Simulation summary

monoclinic ordered PtS0.5Se1.5 (space group Pm), nanosheet, 1 layer; r²SCAN+D3(BJ) (remark: doubtful); valence band maximum below the vacuum level 6.15 eV
ordered Hf0.75Ti0.25S0.75Se1.25, nanosheet; r²SCAN+D3(BJ); valence band maximum below the vacuum level 5.92 eV
trigonal CeH2P2O6 (space group P-3m1), nanosheet, 2 layers; r²SCAN+D4; valence band maximum below the vacuum level 7.02 eV
monoclinic RhSbS3 (space group P2_1/m), nanosheet, 1 layer; HSE06+D3(BJ); valence band maximum below the vacuum level 5.54 eV
TiS2I2, nanosheet; r²SCAN+D3(BJ); valence band maximum below the vacuum level 6.12 eV
ordered GaTe0.5S0.5, Ga-site Zn (next to 1 Ga, 1 S and 2 Te) in a sheet, 1 in 16; r²SCAN+D4 (remark: doubtful); valence band maximum below the vacuum level 5.58 eV
ordered Hf0.8Zr0.2S1.6Te0.4, nanosheet; MS0; valence band maximum below the vacuum level 5.28 eV
monoclinic ordered PbSnSe0.5Te1.5(010) slab (space group C2/m), 11.1 Å film; GGA-PBEsol; valence band maximum below the vacuum level 4.24 eV
antiperovskite Sr3GeO(100) slab (space group Pnma), 7.1 Å film; r²SCAN; valence band maximum below the vacuum level 2.03 eV
trigonal Sn2TeS6 (space group P-31m), nanosheet, 2 layers; rVV10; valence band maximum below the vacuum level 6.29 eV
tetragonal KGdTe4(100) slab (space group P4/nbm), 6.7 Å film; r²SCAN; valence band maximum below the vacuum level 5.18 eV
BaYb2NiO5 (space group Immm), (100) surface, 3.7 Å film; GGA-PBEsol (remark: 4f levels left out); valence band maximum below the vacuum level 3.71 eV
orthorhombic TiVO4(010) slab (space group Imm2), 5.6 Å film; r²SCAN; valence band maximum below the vacuum level 4.83 eV
orthorhombic Ba2MgP2(100) slab (space group Cmc2_1), 4.4 Å film; HSE06; valence band maximum below the vacuum level 2.72 eV
MgBi2Te4 (space group R-3m), sheet, 2 layers; HISS; valence band maximum below the vacuum level 5.42 eV
monoclinic ordered In0.5Al0.5Se(100) slab (space group C2/c), 12.0 Å film; LDA; valence band maximum below the vacuum level 5.52 eV
Ca2AgAuAs2, (11-20) slab, about 9 Å thick, with Li for the outermost Ag; HSE06; valence band maximum below the vacuum level 4.03 eV
1T-CaI2, nanosheet, 4 layers; HSE06+D3; valence band maximum below the vacuum level 7.30 eV
half-Heusler ScNiSb(110) slab, 10.7 Å film; HSE06; valence band maximum below the vacuum level 3.97 eV
orthorhombic VOBr2 (space group Immm), nanosheet, 1 layer; TM; valence band maximum below the vacuum level 6.37 eV
UO2F2, H substituting for F in a sheet, 1 in 14; HSE06; valence band maximum below the vacuum level 9.93 eV
orthorhombic NbO2I (space group Pnma), nanosheet, 1 layer; r²SCAN+D3(BJ); valence band maximum below the vacuum level 5.91 eV
rhombohedral Tl2O (space group R-3m), nanosheet, 2 layers; LDA; valence band maximum below the vacuum level 4.92 eV
Ga2Al2NP3 (space group Cm), (010) surface, 5.5 Å film; r²SCAN; valence band maximum below the vacuum level 5.50 eV
Sb2SSeTe, nanosheet; SCAN+rVV10 (remark: doubtful); valence band maximum below the vacuum level 5.70 eV
cubic NaMoF6(001) slab (space group Fm-3m), 4.2 Å film; GGA-PBEsol; valence band maximum below the vacuum level 5.22 eV
trigonal Rb2NaRhCl6(10-10) slab (space group P-3m1), 18.0 Å film; HSE06; valence band maximum below the vacuum level 6.52 eV
BeCd4Te5 (space group Imm2), (100) surface, 4.4 Å film; GGA-PBEsol; valence band maximum below the vacuum level 5.45 eV
SrTe2 (space group I4/mcm), (100) surface, 13.8 Å film; WC; valence band maximum below the vacuum level 4.60 eV
tetragonal ordered InAs0.5Sb0.5(110) slab (space group I-42d), 13.4 Å film; HSE06; valence band maximum below the vacuum level 5.03 eV
tetragonal ordered InAs0.2Sb0.8(100) slab (space group I-4), 20.3 Å film; HSE06; valence band maximum below the vacuum level 4.46 eV
rhombohedral KRhSe2(11-20) slab (space group R3m), 7.7 Å film; r²SCAN; valence band maximum below the vacuum level 3.78 eV